Relaxed structures from a DFT study of Ru(EtCp)2 adsorbed on GaN(0001), with OH on three in four of the top Ga atoms and H2O on the rest

They can include metastable forms and reference structures, such as a clean host or a free molecule. Learned potentials proposed many of the starting structures, and made any amorphous part.

A slab (C14Ga48H42N48O12Ru), relaxed in r2SCAN+rVV10 with the first 57 atoms held:
165
Lattice="11.0056 0 0 -5.5028 9.5311 0 0 0 36" pbc="T T F"
H 1.828 0.011 5
H -0.904 1.588 5.001
H 1.827 3.166 5.001
H 7.331 3.188 5
H 4.599 4.765 5.001
H 7.33 6.343 5
H 1.828 6.365 5.001
H -0.904 7.942 5.001
H 1.827 9.52 5.001
N 7.339 0.003 6.021
N 4.586 1.588 5.954
N 10.085 1.588 6.021
N 1.836 3.18 6.021
N 7.339 3.174 6.02
N -0.917 4.766 5.954
N 4.582 4.765 6.021
N -3.667 6.357 6.02
N 1.836 6.351 6.021
N -0.921 7.942 6.021
N 4.586 7.942 5.954
N -3.667 9.528 6.02
Ga 3.708 0.068 6.604
Ga 0.917 1.588 6.64
Ga 6.341 1.589 6.604
Ga 3.708 3.109 6.604
Ga -1.795 3.245 6.604
Ga 0.839 4.766 6.604
Ga 6.42 4.765 6.64
Ga -1.795 6.286 6.604
Ga 3.708 6.422 6.604
Ga 0.917 7.942 6.64
Ga 6.342 7.943 6.604
Ga 3.708 9.463 6.603
N 3.668 0 8.56
N 9.171 0 8.56
N 0.917 1.589 8.56
N 6.42 1.589 8.56
N -1.834 3.177 8.56
N 3.668 3.177 8.56
N 0.917 4.766 8.56
N 6.42 4.766 8.56
N -1.834 6.354 8.56
N 3.668 6.354 8.56
N -4.586 7.943 8.56
N 0.917 7.943 8.56
Ga 1.834 0 9.198
Ga 7.337 0 9.198
Ga -0.917 1.589 9.198
Ga 4.586 1.589 9.198
Ga 1.834 3.177 9.198
Ga 7.337 3.177 9.198
Ga -0.917 4.766 9.198
Ga 4.586 4.766 9.198
Ga -3.668 6.354 9.198
Ga 1.834 6.354 9.198
Ga -0.917 7.943 9.198
Ga 4.586 7.943 9.198
N -0.913 1.602 11.134
N 1.835 3.172 11.143
N 7.337 3.163 11.145
N -0.917 4.772 11.142
N 4.586 4.769 11.141
N 7.338 6.34 11.132
N 1.828 6.355 11.141
N -0.913 7.941 11.145
N 4.585 7.955 11.136
N -3.666 9.526 11.13
N 4.589 1.591 11.153
N 1.824 9.527 11.15
Ga 9.168 0.021 11.772
Ga 0.918 1.576 11.78
Ga 6.418 1.582 11.824
Ga -1.832 3.189 11.796
Ga 3.67 3.179 11.784
Ga 0.913 4.764 11.788
Ga 6.426 4.753 11.782
Ga -1.838 6.355 11.801
Ga 3.664 6.367 11.765
Ga -4.578 7.931 11.766
Ga 0.914 7.936 11.815
Ga -1.835 9.528 11.789
N 9.18 0.039 13.707
N 0.93 1.566 13.712
N -1.831 3.199 13.735
N 3.669 3.199 13.749
N 6.418 4.735 13.714
N 0.92 4.754 13.735
N -1.854 6.355 13.742
N 3.675 6.387 13.71
N 6.427 7.918 13.697
N -1.841 9.529 13.723
N 6.412 1.568 13.799
N 0.917 7.918 13.766
Ga 1.823 3.163 14.305
Ga 4.596 4.791 14.285
Ga 4.601 7.979 14.259
Ga -0.901 1.621 14.37
Ga 4.56 1.581 14.39
Ga 7.351 3.166 14.402
Ga -0.918 4.779 14.404
Ga 1.848 6.335 14.393
Ga 7.32 6.337 14.383
Ga -0.936 7.941 14.389
Ga -3.667 9.506 14.37
Ga 1.855 9.502 14.4
O 4.228 1.69 16.206
O -0.601 1.801 16.176
O 1.885 2.874 16.226
O 7.593 3.319 16.221
O -0.69 5.094 16.198
O 4.59 5.067 16.203
O 2.188 6.089 16.191
O 6.975 6.228 16.201
O -1.026 8.142 16.206
O 4.693 8.22 16.177
O -3.944 9.363 16.191
O 2.27 9.361 16.188
H 2.72 2.324 16.408
H 3.71 5.522 16.418
H 5.396 5.644 16.399
H 3.878 8.74 16.43
H 5.559 8.723 16.379
H 1.057 2.372 16.467
H 7.393 5.41 16.519
H 4.281 0.807 16.599
H 9.612 2.115 16.633
H 1.44 5.635 16.608
H -0.96 7.268 16.621
H -3.301 8.744 16.57
H 6.886 2.908 16.734
H 1.569 8.98 16.734
H -1.212 4.512 16.76
H 8.094 1.286 17.932
H -0.698 9.195 18.196
H 0.02 0.265 18.464
H 1.046 7.142 18.582
H 3.479 8.294 18.675
H -1.265 6.16 18.874
H 5.954 8.148 18.941
C 8.129 1.409 19.004
H -0.005 4.945 19.135
C 5.424 9.05 19.256
C -0.598 9.264 19.269
H 7.094 3.37 19.354
C -0.433 5.873 19.522
C 3.95 8.757 19.548
C 0.619 6.986 19.579
H 3.867 1.645 19.8
C 7.592 2.5 19.756
C 8.703 0.464 19.917
C 4.401 0.763 20.118
C 0.047 8.273 20.077
H -5.082 9.443 20.145
H 1.448 6.678 20.223
Ru 6.572 0.654 20.331
H 3.869 8.029 20.361
H -0.841 5.672 20.514
C 7.834 2.239 21.139
C 8.52 0.99 21.236
C -0.07 8.702 21.439
C 4.727 0.414 21.465
H 7.55 2.875 21.964
H 8.849 0.515 22.149
H 4.484 0.987 22.346
H 0.311 8.17 22.298

The free adsorbate (C14H18Ru), relaxed in r2SCAN+rVV10:
33
C14H18Ru
Ru -0.892 0.84 0.112
C -2.377 -0.635 -0.488
C -1.572 -1.184 0.563
C -0.74 -2.427 0.505
C -0.326 -2.822 -0.906
C -1.756 -0.35 1.713
C -2.664 0.701 1.374
C -3.047 0.524 0.01
H -2.461 -1.028 -1.489
H 0.147 -2.281 1.128
H -1.3 -3.252 0.963
H -1.19 -3.11 -1.507
H 0.363 -3.667 -0.891
H 0.164 -1.986 -1.408
H -1.287 -0.497 2.674
H -3 1.487 2.031
H -3.724 1.153 -0.546
C 0.848 1.974 0.756
C 1.274 0.932 -0.13
C 2.28 -0.128 0.182
C 3.708 0.329 -0.126
C 0.646 1.173 -1.394
C -0.161 2.347 -1.286
C -0.035 2.844 0.047
H 1.152 2.079 1.787
H 2.201 -0.4 1.239
H 2.052 -1.03 -0.391
H 3.964 1.218 0.453
H 3.814 0.58 -1.183
H 4.431 -0.453 0.113
H 0.767 0.566 -2.28
H -0.758 2.783 -2.072
H -0.521 3.721 0.446
